Computed values

[TASK] FeRh₄ (R-3m) (remark: doubtful: the run may have ended in a false, metastable or unconverged electronic or spin state): net magnetic moment = 0.71 μB per atom
[GGA-PBEsol] Ni₂Pd₂CoMn (P2/m), -0.75% uniaxial deformation along [010]: net magnetic moment = 1.16 μB per atom
[r2SCAN+SOC] PrPtPdIn (P63mc): net magnetic moment = 0.58 μB per atom
[WC] VCrRbCl₆ (P-31c): net magnetic moment = 0.67 μB per atom
[r²SCAN] CrO (P42/mmc), -2.4% biaxial strain in the (001) plane, other dimensions held: net magnetic moment = 0.00 μB per atom
[LDA] GaMn₃ (Pmm2): net magnetic moment = 2.05 μB per atom [experiment: GaMn3 (D022, I4/mmm): saturation moment per atom = 0.26 μB]
[HSE] ErLi2Au3 (P4/mmm) (remark: not the ground state): net magnetic moment = 0.52 μB per atom
[GGA-PBEsol] TiCoCu (I4mm), +0.8% biaxial strain in the (001) plane: net magnetic moment = 0.12 μB per atom